Formula, Space group, System, Theory, Remark, Result
"indium zinc oxide (amorphous, 1 In per 5 Zn)", -, "Zn atom (bonded to 4 O; 3.95 Å from the defect) at an O vacancy holding one H (charge +1; as H on metal; the missing O was bonded to 2 In and 2 Zn; nearest metals Zn at 2.0 Å, Zn at 2.0 Å, In at 2.2 Å, In at 2.9 Å and Zn at 3.2 Å)", HSE06 on r2SCAN geometries, such values missed their lab check; a learned potential made the glass, ⁶⁷Zn quadrupole coupling C_Q (eQV_zz/h) 25.0 MHz
amorphous InGaZnO4 of low density (5.24 g/cm³), -, "In atom (bonded to 5 O; 2.67 Å from the defect) at interstitial H (charge -1; as a hydroxyl; nearest metals Zn at 2.6 Å, In at 2.7 Å, Ga at 3.4 Å, Ga at 3.5 Å and Zn at 3.6 Å)", r²SCAN, "such values missed their lab check, which had only other elements; a learned potential made the glass; metals trap two of the electrons, and in HSE06 such forms are almost never as stable as charge +1; includes a lasting rearrangement of the glass", C_Q(¹¹⁵In) 279 MHz; ηQ 0.52
shorted FeCAP made of (001)-oriented Pca21 Hf0.5Zr0.5O2 and Mo(110) electrodes, -, "N = 8 cation planes, ordered solid solution, bcc Mo coherently strained to the film, abrupt single-domain slab, P measured from cubic Fm-3m fluorite, one monolayer of Pt in place of the top electrode's first plane, polarized away from the top interface", PBEsol with a finer k-mesh on r2SCAN+rVV10 geometries, the same calculation in HSE06 missed its lab check; an electrode reconstructed, conduction-band offset from the electrode Fermi level (P away from the interface) 1.93 eV; Schottky barrier for electrons ΦBn (P toward the contact) 1.26 eV; Φp (P pointing away from the interface) 2.07 eV; hole barrier height for polarization directed toward the interface 2.74 eV
β-Ga2O3, C2/m, "S on O's site next to a vacancy of Ga, on the Ga site with 4 O neighbours at a mean 1.84 Å and the O site with 3 Ga neighbours at a mean 1.91 Å, net spin 1 μB at charge -2 and 0 μB at charge -3", DD-r2SCAN, one charge is never the lowest (negative U), mass-weighted displacement ΔQ between charge states -2 and -3 2.41 amu^½ Å; largest atomic displacement between the -2 and -3 charge states 0.20 Å
Ru2Al3, I4/mmm, "rhodium diffusion via vacancies, from substitutional Rh on the Al sublattice plus an Al vacancy, the most stable pair having Rh on an Ru site", r²SCAN, not checked against measurements; an upper bound; activation energies built on it missed their lab check, "migration barrier within the (001) plane 1.54 eV; upper bound on the barrier to 3D long-range migration, Em 3.53 eV; highest transition-state energy among the impurity hops, referenced to the ground-state impurity–vacancy complex 1.44 eV"
"indium gallium oxide (amorphous, 2 In per 1 Ga)", -, "Ga atom (bonded to 5 O; 3.69 Å from the defect) at an O vacancy (charge +2; the missing O was bonded to 2 In and 1 Ga; nearest metals Ga at 2.0 Å, In at 2.3 Å, In at 2.6 Å, Ga at 2.9 Å and Ga at 3.7 Å)", HSE06 on r2SCAN geometries, such values missed their lab check; a learned potential made the glass, ⁷¹Ga quadrupolar coupling constant C_Q -8.3 MHz
the reaction SiH2I2* → SiHI2* + H* on Si-terminated tetragonal WSi2(112) precovered with 6.4 Br per nm², -, 1.24 nm² cell, harmonic transition-state theory on r2SCAN+rVV10//rev-vdW-DF2, "the same calculation in rev-vdW-DF2 missed its lab check on clean surfaces' barriers; the layer has a lower arrangement that the search missed; the surface itself rearranges; the layer rearranges into a higher form than its reference, and a lower one may exist", "log₁₀ of the reaction probability per gas-surface collision at 300 °C, without blocking by the layer -15.9"
amorphous Ga-Zn oxide (Ga:Zn = 1:5), -, "O atom (bonded to 1 Ga and 3 Zn; 3.11 Å from the defect) at an O vacancy holding one H (charge -1; as H on metal; the missing O was bonded to 1 Ga and 2 Zn; nearest metals Ga at 1.5 Å, Zn at 1.5 Å, Zn at 1.9 Å, Zn at 3.1 Å and Zn at 3.2 Å)", r²SCAN, "such values missed their lab check; a learned potential made the glass; it may ionize in a larger cell; metals trap two of the electrons, and in HSE06 such forms are almost never as stable as charge +1", ¹⁷O quadrupolar coupling constant C_Q 1.92 MHz; ηQ 0.79
MoO2Cl2 + HCOOH → MoO(HCOO)(OH)Cl2 addition transition state in the gas phase, -, via the spin-singlet route, ωB97X-D3(BJ), -, length of the breaking H–O bond 1.84 Å; Mayer bond order of the scissile hydrogen–oxygen bond 0.07; interatomic distance R(Mo-O) of the incipient bond 2.00 Å; Mayer's bond order for the nascent molybdenum-oxygen bond 0.73; interatomic distance R(H-O) of the incipient bond 0.99 Å; Mayer's bond order for the nascent hydrogen-oxygen bond 0.87
pristine TiN(100), -, "surface Ti atom (bonded to 5 N, and to O of the adsorbate; 0.1 Å below the adsorbate-free surface's top heavy atom) beside intact adsorbed COS, coverage = 0.86/nm2", RPBE ΔSCF on r2SCAN+rVV10 geometries, "its lab check passed, but had no case like this; its calibration, in a metal, may not carry over", BE(Ti 2p3/2) relative to the Fermi edge with single-line experimental calibration 454.94 eV
gaseous Si(nBu)Cl2, -, name: butyldichlorosilicon, G0W0@ωB97X-D3(BJ)//ωB97X-D3(BJ), not checked against measurements, "EB of occupied level 1 (numbered from the HOMO, degenerate levels grouped) 8.5 eV; EB of occupied level 2 (numbered from the HOMO, degenerate levels grouped) 11.2 eV; EB of occupied level 3 (numbered from the HOMO, degenerate levels grouped) 11.7 eV; EB of occupied level 4 (numbered from the HOMO, degenerate levels grouped) 11.9 eV; EB of occupied level 5 (numbered from the HOMO, degenerate levels grouped) 12.1 eV; EB of occupied level 6 (numbered from the HOMO, degenerate levels grouped) 12.2 eV"
zinc-blende GaP, F-43m, "Cd on Ga's site next to Zn on Ga's site, charge -1, spin 1/2, about Cs symmetry, nucleus: P with 3 Ga at 2.34 to 2.36 Å and 1 Zn at 2.39 Å, 3.69 Å from the atom with the most spin", DD-PBE0 on HSE06 geometries, the isotropic part lacks core polarization, ³¹P Fermi contact hyperfine constant 74.2 MHz; ³¹P anisotropic hyperfine coupling constant b (A∥ = a + 2b) 43.0 MHz
platinum dialuminide, Fm-3m, "freestanding 0.42 nm (110) film, thickness of 2 atomic planes", PBEsol on rescaled r2SCAN geometries, -, "g(EF), electronic density of states per atom at the Fermi level 0.979 states/(eV atom)"
alpha-alumina, -, "fluorine–zinc defect pair (F_O–Zn_Al), charge +1, spin 1/2, about C1 symmetry, nucleus: O with 3 Al at 1.88 to 1.89 Å and 1 Zn at 2.17 Å, 2.57 Å from the atom with the most spin", HSE, -, p contribution to the site's PAW-sphere spin magnetisation 0.046 electrons
reaction between surface-bound Si3H8 and one bromine adatom that leaves SiH3SiH2SiH2 and HBr adsorbed on the Si-terminated (10-11) face of hexagonal MoSi2, -, -, optB88-vdW//rev-vdW-DF2, not checked against measurements; the surface itself rearranges; a bond is so stretched that an adsorbate may be little more than its pieces, ΔrE for separately adsorbed species 0.62 eV
amorphous Al2O3 film on amorphous InGaZnO4, -, added S atom (bonded to 3 Al at 2.16 to 2.29 Å; 5.3 Å into the amorphous Al2O3 from the interface) at an O vacancy with added S (charge 0; 5.3 Å into the amorphous Al2O3 from the interface) in a stack, HSE, one small model of the interface, ground-state intrinsic atomic orbital charge q_IAO of S -0.40 e
trimolybdenum silicide, Pm-3n, "free-standing wire, 0.43 nm across and running along [110],, longitudinal transport at 300 K, one 7-atom Mo5Si2 unit per period", RPBE on rescaled r2SCAN geometries, not checked against measurements; functionals differ widely on its moments, ballistic conductance at E − EF = -0.2 eV 0.0388 G₀; ballistic conductance at E − EF = -0.1 eV 0.0008 G₀; ballistic conductance at E − EF = +0.1 eV 0.0009 G₀; ballistic conductance at E − EF = +0.2 eV 0.0408 G₀
CH3C(O)O(ads) → CH2C(O)O(ads) + H(ads) on the Ir(100) surface, -, -, RPBE//rev-vdW-DF2, not checked against measurements, ΔrE for separately adsorbed species 0.42 eV
freestanding (011)-oriented nonpolar Pbcn Hf0.5Zr0.5O2 thin film with a thickness of 8 cation layers, -, "indices in the a, b, c = 4.9, 5.7, 5.2 Å setting, Hf/Zr alternating plane by plane, after adsorption of 2 H2O per side per 38 Å² cell", one-shot HSE06 on r2SCAN+rVV10 orbitals and geometries, not checked against measurements, energy of the uncleaved crystal above the bulk monoclinic phase (space group P21/c) 82.2 meV per cation
Al, Fm-3m, "I trapped at a vacancy, I next to 12 Al, including the vacancy's formation, I taken from I2 gas", RPBE on rescaled r2SCAN geometries, not checked against measurements, solution energy without ZPE correction 3.10 eV; heat of solution with the ZPE correction calculated in r2SCAN 3.12 eV
amorphous In-Ga-Zn-O (In:Ga:Zn = 1:2:1), -, "O atom (neighbours Ga at 1.85 Å (which has 4 O), In at 2.10 Å (6 O), In at 2.11 Å (6 O)), defect-free, melt-quenched sample 6, broadened by 1 eV, energy scale aligned to the experimental peak of ZnO", r2SCAN with a full core hole, not checked against measurements; a learned potential made the glass, O K-edge absorption cross section at the 1st of 2 peaks 1.08 Mb; cross section at the 2nd of 2 maxima in the O K-edge NEXAFS 0.72 Mb
Pt adsorbed on free-standing monolayer 1T-SnSe2, -, -, r2SCAN+rVV10, "the adatom has sunk in, nearly as a split interstitial; not checked against measurements", "formation energy for charge state q = 0, with μ_Pt from face-centered cubic Pt 0.69 eV"
"slab model of the orthorhombic Pca21 ZrO2 (001) surface (free-standing, 6 cation layers)", -, "c-polar, 1×2 cell, 2 OH⁻ on the +P face and 2 H⁺ on the −P face, 1 La-for-Zr and 1 H interstitial per 53 Å² cell, dopants in the surface cation layer at the +P end", r2SCAN+rVV10, not checked against measurements, "E_sol vs. La2O3 (hexagonal, consumed), H2O (consumed) and ZrO2 (monoclinic, released) -1.780 eV per La"
"gallium zinc oxide (amorphous, 1 Ga per 1 Zn)", -, "Ga atom (bonded to 4 O at 1.80 to 1.94 Å), quenched structure 6, no defects", LAK on r2SCAN geometries, such values missed their lab check; a learned potential made the glass, ⁷¹Ga quadrupolar coupling constant C_Q 27.0 MHz
the gas-phase protolysis GeCl(NH2)3 + NH3 → Ge(NH2)4 + HCl, -, -, CCSD(T)//ωB97X-D3(BJ), "the same calculation in ωB97M-V missed its lab check on activation energies; its basis overbinds saddles with such heavy atoms, so the barrier is probably too low", enthalpy change at 298 K from the separated reactants to the singlet activated complex of step 1 of 2 21.7 kJ/mol
AlN (10-10) face with all top aluminum sites singly occupied by OH and all top nitrogen sites singly occupied by hydrogen, -, "surface O atom (bonded to H and Al, and to In of the adsorbate; donating an H bond to O; level with the adsorbate-free surface's top heavy atom) beside the adsorbed product of the step O-H* + InMe3 → O-InMe2* + CH4, coverage = 1.08/nm2", HSE06 ΔSCF on r2SCAN+rVV10 geometries, "its lab check passed, but had no case like this; the surface is metastable, as it has a lower form; the product may have lower forms", "O 1s binding energy (referenced to the vacuum level of the adsorbate-free surface, calibrated to one measured line) 536.96 eV"
α-cristobalite SiO2(101) with 4.9 single silanols per nm², -, "band of the bend of OH bonded to Si (the 2nd highest in wavenumber of 6 such; one mode per cell) at the reacting site before the step Si-O-H* + HfCl4 → Si-O-HfCl3* + HCl (earlier: SiCl4 binds at O-H and loses Cl as HCl, then H2O replaces the grafted group's Cl with OH, releasing HCl (three times)), 1.6 nm² cell", rev-vdW-DF2, not checked against measurements, IR intensity per cell with the field normal to the surface 13 km/mol
diamond cubic Si, Fd-3m, "Se on Si's site next to interstitial Ni, net spin 0 μB at charge +2 and 1 μB at charge +1", r²SCAN, such values missed their lab check, emission FWHM at 0 K for electron capture in charge state +2 0.07 eV; emission linewidth at 0 K for hole capture by the +1 charge state 0.07 eV
O_3≡Si• defect near the interface of SiO2 on the polar faces of 4H-SiC, -, "4.6 Å into the amorphous SiO2 from interface 1, the Si face, (0001), of 4H-SiC against SiO2, total charge +1, reaction: Si-H → bare Si + H on a nearby anion", HSE, one path at one site in one model; the products have a lower arrangement; this method missed its lab check, barrier height for the reverse reaction 0.65 eV
gas-phase dissociative electron attachment e⁻ + MgCp(OtBu) → MgCp⁻ + OtBu, -, -, PBE0-D3(BJ)//ωB97X-D3(BJ), not checked against measurements, thermochemical threshold at 0 K 3.00 eV
the gas-phase silylation ScCp2Cl + Si2H6 → Sc(SiH3)Cp2 + SiH3Cl, -, -, transition-state theory with Eckart tunneling on r2SCAN-D4//ωB97X-D3(BJ), not checked against measurements, log₁₀[k∞(100 °C)/(cm³ molec⁻¹ s⁻¹)] -30.4; log₁₀[k∞(200 °C)/(cm³ molec⁻¹ s⁻¹)] -27.4; log₁₀[k∞(300 °C)/(cm³ molec⁻¹ s⁻¹)] -25.4; log₁₀[k∞(400 °C)/(cm³ molec⁻¹ s⁻¹)] -24.0
hydroxylated (-111) surface of monoclinic HfO2 with 2.3 terminal OH/nm² and 2.3 bridging OH/nm², -, "band of the Zr-O stretch of O bonded to two Hf and Zr (mixed with the skeletal bend at Hf bonded to Cl and six O; one mode per cell) at the reacting site after the step O-H* + ZrCl4 → O-ZrCl3* + HCl, computational cell 1.3 nm² in area", r2SCAN+rVV10, not checked against measurements; the product may have lower forms, IR intensity per cell with the field normal to the surface 100 km/mol